Computed values

Task: estimate the AM05 result for an AuIn4(100) slab [C2/m, monoclinic] (12.1 Å film) (remark: doubtful: it includes the strain energy of another functional's geometry).
Answer: surface energy 0.5 J/m²

Task: estimate the DFT (LDA) result for the (100) surface of rutile VO2 [P42/mnm] (6.9 Å film) (remark: doubtful: it includes the strain energy of another functional's geometry).
Answer: surface energy 1.0 J/m²

Q: What does RPBE give for a ZrTiO4(110) slab [Pmc21, orthorhombic] (3.6 Å film) (remark: doubtful: it includes the strain energy of another functional's geometry)?
A: The surface energy is 0.3 J/m².

Q: What does revPBE give for the (010) surface of Nb2AsP [Imm2] (3.4 Å film) (remark: doubtful: it includes the strain energy of another functional's geometry)?
A: The surface energy is 1.6 J/m².

Q: What does vdW-DF-C09 give for a Ba3GaN3(0001) slab [P63/m, hexagonal] (8.5 Å film) (remark: doubtful: it includes the strain energy of another functional's geometry)?
A: The surface energy is 0.7 J/m².

Measurements on the (110) surface of InP (F-43m) find a surface energy of 0.86 J/m² ((110) face, fracture surface energy).
Q: What does Vashishta (force field) give for the (110) surface of zinc-blende InP [F-43m] (10.4 Å film)?
A: The surface energy is 0.6 J/m².

Task: estimate the DFT-PBE result for the (111) surface of beta-MgPd3 [Pm-3m] (6.8 Å film) (remark: doubtful: it includes the strain energy of another functional's geometry).
Answer: surface energy 1.2 J/m²

Q: What does MACE-MPA-0+D3(BJ) (machine-learned potential) give for a Mg4SeTe3(11-20) slab [P3m1, trigonal] (11.3 Å film)?
A: The surface energy is 0.5 J/m².

Task: estimate the DFT-PBE result for a PdSe(11-20) slab [P63/mmc, hexagonal] (3.8 Å film) (remark: doubtful: it includes the strain energy of another functional's geometry).
Answer: surface energy 0.4 J/m²

Q: What does DFT-PBEsol give for a Hf4Al2CN(11-20) slab [P-3m1, trigonal] (8.0 Å film)?
A: The surface energy is 2.4 J/m².

Q: What does PBE+D3 give for a SbBN2(11-20) slab [R3m, rhombohedral] (7.2 Å film) (remark: doubtful: it includes the strain energy of another functional's geometry)?
A: The surface energy is -1.7 J/m².

Task: estimate the DFT-PBE result for a ScZr2C3(001) slab [I4/mmm, tetragonal] (20.8 Å film).
Answer: surface energy 1.7 J/m²

Q: What does WC give for a Ba2P(10-11) slab [R-3m, rhombohedral] (7.8 Å film) (remark: doubtful: it includes the strain energy of another functional's geometry)?
A: The surface energy is 0.4 J/m².

Task: estimate the DFT-PBEsol result for the (0001) surface of Co3Ga [P63/mmc] (8.1 Å film).
Answer: surface energy 1.9 J/m²

Task: estimate the DFT-PBE result for an α-cristobalite GeO2(100) slab [P41212, tetragonal] (10.0 Å film).
Answer: surface energy 0.5 J/m²

Experiment gives Ag (Fm-3m) a mean surface energy of 1.14 J/m² (crystal-vapour).
Task: estimate the EAM (force field) result for a fcc Ag(001) slab (10.3 Å film).
Answer: surface energy 0.7 J/m²

Task: estimate the DFT-PBE result for an AgSbTe2(11-20) slab [R-3m, rhombohedral] (8.6 Å film) (remark: doubtful: it includes the strain energy of another functional's geometry).
Answer: surface energy 0.3 J/m²

Task: estimate the PBE+D3 result for a MgZnO2(100) slab [Pmn21, orthorhombic] (8.3 Å film) (remark: doubtful: it includes the strain energy of another functional's geometry).
Answer: surface energy 1.4 J/m²

Task: estimate the DFT-PBE result for a HfNF(001) slab [P-1, triclinic] (5.3 Å film).
Answer: surface energy 1.1 J/m²

Task: estimate the DFT-PBEsol result for a PdAuSn8(010) slab [C222, orthorhombic] (11.5 Å film).
Answer: surface energy 0.5 J/m²

Task: estimate the PET-OMAD-S (machine-learned potential) result for a MgZn2O3(11-20) slab [P3m1, trigonal] (4.8 Å film).
Answer: surface energy 1.2 J/m²

Q: What does MACE-MPA-0 (machine-learned potential) give for a MoSi2-type Ti2Zn(110) slab [I4/mmm, tetragonal] (4.3 Å film)?
A: The surface energy is 1.5 J/m².

Task: estimate the SevenNet-l3i5 (machine-learned potential) result for a LiMgPtSn(110) slab [F-43m, cubic] (6.8 Å film).
Answer: surface energy 0.6 J/m²

Q: What does SevenNet-l3i5 (machine-learned potential) give for the (010) surface of monoclinic NaOH [P21/m] (8.4 Å film) (remark: doubtful)?
A: The surface energy is 0.4 J/m².